(001) facet of SnF4, reaction Sn* + en(g) → Sn(en)* (en = ethylenediamine) at a top Sn atom (originally bonded to 6 F), cell area 1.65 nm² by rev-vdW-DF2//r²SCAN+rVV10 (remark: not checked against measurements) → reaction energy of ligand uptake -2.73 eV
β-Si3N4(0001) surface terminated with 6.0 NH2 and 6.0 NH per nm², band of the antisymmetric N-H stretch of weakly hydrogen-bonded NH2 bonded to Hf and Si (the higher in wavenumber of 2 such; one mode per cell) at the reacting site before the step N-HfCl(NH2)2* + NH3 → N-Hf(NH2)3* + HCl (earlier: HfCl4 binds at N-H and loses Cl as HCl, then NH3 replaces the grafted group's Cl with NH2, releasing HCl (twice)), simulation cell of 1.5 nm² by r²SCAN+rVV10 (remark: such values missed their lab check in r2SCAN+rVV10) → harmonic frequency ω 3597 cm⁻¹, harmonic frequency of the deuterated isotopologue (D replacing H) 2653 cm⁻¹
(101) surface of α-cristobalite SiO2 with 4.9 Q³ silanols/nm², band of the O-H stretch of hydrogen-bonded OH bonded to Hf and Si (one mode per cell) at the reacting site after the step O-H* + HfI4 → O-HfI3* + HI, simulation cell of 1.6 nm² by r²SCAN+rVV10 (remark: such values missed their lab check in r2SCAN+rVV10; the product may have lower forms) → harmonic frequency ω 3491 cm⁻¹, harmonic frequency of the deuterated isotopologue (D replacing H) 2543 cm⁻¹
amorphous indium-gallium oxide (3:1 In:Ga), O atom (bonded to 3 In; 3.99 Å from the defect) at an O vacancy (charge +2; the missing O was bonded to 3 In and 1 Ga; nearest metals In at 2.2 Å, Ga at 2.2 Å, In at 2.3 Å, In at 2.5 Å and In at 3.3 Å) by HSE06 on r²SCAN geometries (remark: such values missed their lab check; a learned potential made the glass; the structure isn't a minimum in HSE06) → ¹⁷O quadrupole coupling C_Q (eQV_zz/h) 5.35 MHz
beta-Ga2O3, interstitial O, net spin moment: 1 μB for charge +1, 0 μB for charge 0 by HISS (remark: the host also self-traps holes; from an extrapolated curve; such barriers missed their lab check, and real ones can be far lower) → ΔEb for hole capture, q = 0 (classical, from potential energy curves along the configuration coordinate) 0.02 eV
amorphous 1:3:2 indium-gallium-zinc oxide, O atom (bonded to 1 Ga and 2 Zn; 3.75 Å from the defect) at an O vacancy (charge 0; the missing O was bonded to 2 Ga and 1 Zn; nearest metals Ga at 1.7 Å, Ga at 1.7 Å, Zn at 2.8 Å, Ga at 3.2 Å and Ga at 3.3 Å) by HSE06 on r²SCAN geometries (remark: such values missed their lab check; a learned potential made the glass) → ¹⁷O quadrupole coupling C_Q (eQV_zz/h) 5.27 MHz
amorphous 1:1:4 indium-gallium-zinc oxide, Zn atom (bonded to 5 O; 3.80 Å from the defect) at interstitial H (charge -1; as a hydroxyl; nearest metals Zn at 2.5 Å, Zn at 2.7 Å, Zn at 2.8 Å, Zn at 2.8 Å and Ga at 3.0 Å) by DFT (r2SCAN) (remark: not checked against measurements; a learned potential made the glass; metals trap two of the electrons, and in HSE06 such forms are almost never as stable as charge +1; without the cell's charged background, about 0.2 eV higher per unit of positive charge; with the core hole its sign may differ) → initial-state Zn 1s binding energy relative to the average for zinc in the defect-free film -0.18 eV, initial-state ΔBE(Zn 1s) vs. the same atom without the defect 0.03 eV
wurtzite GaN, Cd–Li defect pair (Cd_Ga–Li_i), charge +1, spin 1/2, about Cs symmetry, nucleus: Ga with 4 N at 1.94 Å, 1.94 Å from the atom with the most spin, mean of 2 alike by DD-PBE0 on HSE06 geometries → CQ(⁶⁹Ga) 9.81 MHz, atomic spin population (Voronoi partitioning) -0.005 electrons
amorphous indium-zinc oxide (1:5 In:Zn), 16 O atoms (those within 4 Å of the defect) at an O vacancy holding one H (charge -1; as H on metal; the missing O was bonded to 2 In and 1 Zn; nearest metals In at 1.7 Å, Zn at 1.8 Å, In at 2.6 Å, Zn at 2.8 Å and In at 3.0 Å) by DFT (r2SCAN) (remark: not checked against measurements; a learned potential made the glass; it may ionize in a larger cell; metals trap two of the electrons, and in HSE06 such forms are almost never as stable as charge +1; without the cell's charged background, about 0.2 eV higher per unit of positive charge) → average initial-state O 1s core-level binding energy shift relative to the same atoms in the defect-free structure -0.09 eV
clean rutile TiO2(110) slab, ordered monolayer of the carboxylic acid C19H38O2 (R-COOH → RCOO* + H*, R = octadecyl, H* on a surface anion), areal density 5.23 nm⁻², 2-molecule supercell by rev-vdW-DF2 (remark: sensitive to the slab's thickness; not every molecule is bonded to the surface; protons moved, so the layer isn't quite the equation's product) → number of gauche defects in the chains 0 per cell, average number of bonds formed with the substrate 1 per molecule, mean molecule–substrate oxygen–titanium bond distance 2.08 Å
alpha-Al2O3, N–Zn defect pair (N_O–Zn_Al), charge -1, spin 1/2, about C1 symmetry, nucleus: N with 3 Al at 1.86 to 1.94 Å and 1 Zn at 2.20 Å, part of the defect and with the most spin by hybrid DFT (HSE06) → smallest-magnitude principal value of the ¹⁴N hyperfine tensor -17.7 MHz, intermediate-magnitude principal value of the ¹⁴N hyperfine tensor -17.9 MHz, ¹⁴N HFC tensor principal value of greatest magnitude 94.4 MHz, core spin-polarisation contribution to the ¹⁴N Fermi contact term -36.6 MHz
monoclinic HfO2, Ba–Sn defect pair (Ba_Hf–Sn_Hf), energetically preferred configuration in each charge state by DD-r²SCAN (remark: not checked against measurements) → lowest principal elastic dipole moment at charge -2 and EF = Ev (positive sign: defect expands the lattice) 19.2 eV, intermediate principal double-force moment of the defect (elastic dipole, positive = expansive), charge -2, Fermi level at the top of the valence band 25.3 eV, highest elastic dipole principal value for the defect with charge -2, Fermi level at the top of the valence band (expansion positive) 44.9 eV